## manganese at a Σ13 (431)[1̄11] symmetrical tilt grain boundary in body-centered cubic molybdenum, substituted for Mo, areal solute concentration 3.95 atoms/nm²
r2SCAN meta-GGA results
closest Mn-Mo approach: 2.36 Å
closest Mn-Mn approach: 2.73 Å
QTAIM (Bader) atomic charge of the Mn solute: -0.15 e
expansion normal to the boundary relative to the clean boundary: -0.18 Å